First-principles data

[r2SCAN] Mn2Co3Si in P-3m1, no. 164: E_f = -0.37 eV atom⁻¹
[r2SCAN+rVV10] In2AlSb3 in I-4m2, no. 119: E_f = -0.20 eV atom⁻¹
[r2SCAN+rVV10] ordered ScTe0.5S0.5 in R-3m, no. 166: E_f = -1.74 eV atom⁻¹
[r2SCAN+rVV10] Co7Pt3 in C2/m, no. 12: E_f = -0.08 eV atom⁻¹
[r2SCAN] Ca3Ni4Ge4N3 in I4/mmm, no. 139: E_f = -0.64 eV atom⁻¹
[r2SCAN+rVV10] Nd4RuAl in F-43m, no. 216: E_f = -0.29 eV atom⁻¹
[r2SCAN] TbIrSi in Pnma, no. 62: E_f = -1.14 eV atom⁻¹
[r2SCAN+U] kamiokite (Fe2Mo3O8): E_f = -1.78 eV atom⁻¹